formula	symmetry	functional	spontaneous magnetization [T]	spin polarization at E_F [%]
Pt2Ni3	No. 166	r²SCAN	0.55	-52